DFT results

| Compound | Symmetry | Case | Functional | Result |
|---|---|---|---|---|
| HfPtCuIn | F-43m, No. 216 | - | PET-OMAD-S (machine-learned potential) | average volume per atom 16.7 Å^3/atom |
| LuIn2Te2S2 | Cm, No. 8 | - | r²SCAN+SOC | average DOS within approximately ±0.2 eV of the Fermi level 0.315 states/eV per atom |
| FeRu3Ga12 | Amm2 | - | HSE06 hybrid DFT | enthalpy of formation -0.37 eV atom⁻¹ |
| NiW3B4 | Cm, No. 8 | - | HISS | average DOS within approximately ±0.2 eV of the Fermi level 0.221 states/eV per atom |
| Cu2TlAlSe3S | P1, No. 1 | - | GW (G0W0@r²SCAN) | computed E_gap 0.28 eV |
| Cu5In | P-6m2, No. 187 | - | r2SCAN meta-GGA | computed E_gap 0.00 eV |
| Na4Ni3Pd3 | Cm | - | PET-OMat-S (machine-learned potential) | average volume per atom 19.3 Å^3/atom |
| BiSbSeTe2 | P2/m | +1.5% uniaxial strain along [010] | DFT-LDA | average volume per atom 30.2 Å^3/atom |